{"formula": "tetragonal (P42/nmc) HfO2:Ba with Ba at a cation-site fraction of 3.12% and compensating V_O at an O-site fraction of 1.56%", "case": "-1% biaxial strain relative to the polar phase's (111) plane, lowest-energy orientation for this phase, one Hf31BaO63 SQS cell", "xc": "GGA-PBEsol", "remark": "not checked against measurements; the tetragonal cell is distorted, and is tetragonal only on average", "mean optical permittivity": 5.16}
{"formula": "ZrO2 (polar orthorhombic, No. 29) doped with Sc and V on 6.25% and 6.25% of the cation sites respectively", "case": "σ = 0, single SQS configuration, Zr28Sc2V2O64", "xc": "HSE06", "remark": "not checked against measurements; the polar phase is strongly distorted", "mean optical permittivity": 4.74}
{"formula": "Ti-doped tetragonal Hf0.5Zr0.5O2 (P42/nmc) with 6.25% of the cation sites substituted", "case": "σ = 0, single SQS configuration, Hf15Zr15Ti2O64", "xc": "r²SCAN", "remark": "not checked against measurements; the tetragonal cell is distorted, and is tetragonal only on average; the cell is held, and may deform if free", "mean optical permittivity": 4.92}
{"formula": "Ce-doped tetragonal ZrO2 (P42/nmc) with 6.25% of the cation sites substituted", "case": "-3% biaxial strain relative to the polar phase's (001) plane, lowest-energy orientation for this phase, one Zr30Ce2O64 SQS cell", "xc": "r2SCAN+rVV10", "remark": "not checked against measurements", "mean optical permittivity": 5.22}
{"formula": "monoclinic (P21/c) HfO2 with La on 6.25% of the cation sites, Al on 6.25% of the cation sites and compensating vacancies on 3.12% of the O sites", "case": "stress-free, one quasi-random Hf28La2Al2O62 cell", "xc": "GGA-PBEsol", "remark": "not checked against measurements", "mean optical permittivity": 4.83}
{"formula": "tetragonal (P42/nmc) Hf0.5Zr0.5O2:Y with Y at a cation-site fraction of 12.5% and compensating V_O at an O-site fraction of 3.12%", "case": "-2% biaxial strain relative to the polar phase's (001) plane, lowest-energy orientation for this phase, one Hf14Zr14Y4O62 SQS cell", "xc": "GGA-PBEsol", "remark": "not checked against measurements; the tetragonal cell is distorted, and is tetragonal only on average", "mean optical permittivity": 5.22}
{"formula": "Sc/Ta co-doped tetragonal HfO2 (P42/nmc) with 12.5% Sc and 12.5% Ta on the cation sites", "case": "σ = 0, single SQS configuration, Hf24Sc4Ta4O64", "xc": "r²SCAN", "remark": "not checked against measurements; the tetragonal cell is distorted, and is tetragonal only on average", "mean optical permittivity": 4.78}
{"formula": "ZrO2 (polar orthorhombic, No. 29) doped with Y and V on 3.12% and 3.12% of the cation sites respectively", "case": "σ = 0, single SQS configuration, Zr30YVO64", "xc": "r²SCAN", "remark": "not checked against measurements", "mean optical permittivity": 5.08}
{"formula": "polar orthorhombic Hf0.5Zr0.5O2 (space group 29) with cation-site Al at 18.8% and compensating O vacancies on 4.69% of the O sublattice", "case": "σ = 0, single SQS configuration, Hf13Zr13Al6O61", "xc": "r2SCAN+rVV10", "remark": "not checked against measurements", "mean optical permittivity": 4.55}
{"formula": "monoclinic Hf0.75Zr0.25O2, space group P21/c, doped with scandium (6.25% of cation sites) and containing 1.56% compensating oxygen vacancies", "case": "σ = 0, single SQS configuration, Hf23Zr7Sc2O63", "xc": "GGA-PBEsol", "remark": "not checked against measurements", "mean optical permittivity": 4.99}
{"formula": "polar o-HfO2 with 6.25% of the cations replaced by Ce", "case": "σ = 0, single SQS configuration, Hf30Ce2O64", "xc": "r²SCAN", "remark": "not checked against measurements", "mean optical permittivity": 4.86}
{"formula": "(Mg, Ta) co-doped monoclinic HfO2 (P21/c) with 6.25% Mg and 12.5% Ta on the cation sites", "case": "σ = 0, single SQS configuration, Hf26Ta4Mg2O64", "xc": "HSE06", "remark": "not checked against measurements", "mean optical permittivity": 4.30}